formula  system  theory  remark  result
silanol-terminated alpha-cristobalite SiO2 (101) surface, 4.9 OH nm⁻², all single silanols  etch step (*O)3Si(OH) + HCl(g) → (*O)2SiCl(OH) + *OH (HCl breaking the Si-O back bond), 1.63 nm² cell  rev-vdW-DF2//r²SCAN+rVV10  not checked against measurements  adsorption energy of the reactant in the initial state, negative when bound -0.40 eV; reaction energy from the separated reactants to the product 0.94 eV; product energy relative to the isolated reactants, at the most favourable site found 0.09 eV
dimerized Si(100)-(2×1) with one terminal Si-F bond per dimer atom  etch step (*Si)2(*SiF)SiF + CF2(g) → (*Si)2SiF-CF2-*SiF (CF2 inserting into the Si-Si dimer bond), 1.18 nm² cell  HSE06-D3(BJ)//r²SCAN+rVV10  not checked against measurements  energy of adsorption before reaction (negative = favourable) -0.27 eV; reaction energy from separated reactants to product -2.51 eV
β-Si3N4(0001) terminated with 6.0 NH2 and 6.0 NH groups per nm²  reaction N-SiH2(NEt2)* + N → N-SiH(NEt2)* + NH (hydrogen abstraction by a radical; following N-H* + SiH2(NEt2)2 → N-SiH2(NEt2)* + HNEt2; the grafted Si is bonded to one NH of the surface), 1.50 nm² cell  RPBE//r²SCAN+rVV10  not checked against measurements; no other adsorption site was searched  pre-reaction adsorption energy (negative = energetically favorable) 0.08 eV
Si0.5Ge0.5(100)-(2×1), with one H on each dimer atom  etch step (*Ge)2(*SiH)Ge(OH) + H2O(g) → (*Ge)2Ge(OH)2 + *SiH2 (H2O breaking the Ge-Si dimer bond), 1.22 nm² cell  rev-vdW-DF2//r²SCAN+rVV10  not checked against measurements; one random arrangement of the alloy  adsorption energy of the reactant in the initial state, negative when bound -0.45 eV; reaction energy from the separated reactants to the product -0.30 eV
bare amorphous HfO2  etch step CH3F(g) → CH3 (on 1 O) + F (on 1 Hf) (CH3F breaking its C-F bond), 1.19 nm² cell  RPBE//r²SCAN+rVV10  not checked against measurements; one patch of a glass that a learned potential made  adsorption energy of the reactant in the initial state, negative when bound -0.36 eV; reaction energy from the separated reactants to the product -1.06 eV
Ge(111) terminated with one Cl per outermost Ge atom  etch step (*Ge)3GeCl + Cl(g) → (*Ge)2GeCl2 + *Ge• (Cl• breaking the Ge-Ge back bond), 1.25 nm² cell  r²SCAN+rVV10  not checked against measurements; without the halogen atom's spin-orbit coupling  adsorption energy of the reactant in the initial state, negative when bound -0.27 eV
bare rutile-phase TiO2(110) slab  etch step COF2(g) → COF (on 1 O) + F (on 1 Ti) (COF2 breaking its C-F bond), 1.15 nm² cell  r²SCAN+rVV10  not checked against measurements; sensitive to the slab's thickness  adsorption energy of the reactant in the initial state, negative when bound -0.75 eV; reaction energy from the separated reactants to the product -1.85 eV
hydroxylated ZnO (wurtzite) (0001), 5.6 bridging OH/nm^2  reaction O-H* + ZnEt2 → O-ZnEt* + C2H6 (first ligand exchange), 1.08 nm² cell  HSE06-D3(BJ)//r²SCAN+rVV10  not checked against measurements; the polar slab has an unscreened field  ΔE_ads before reaction (negative if bound) -1.42 eV; overall reaction energy at the best site found, separated reactants to separated products -1.52 eV; energy of the adsorbed products relative to the separated reactants, before desorption -1.89 eV
4H-SiC(000-1) with single-bilayer steps and hydrogen passivation everywhere but the reaction site  reaction C2H2(g) → C2H2* (addition to dangling bonds; one C atom bonds to each site) at an atom of a step's edge and a top atom bonded to it (bare Si and bare C), 2.62 nm² cell  rev-vdW-DF2//r²SCAN+rVV10  not checked against measurements  ΔE_ads before reaction (negative if bound) -0.35 eV; reaction energy relative to the separated reactants -2.70 eV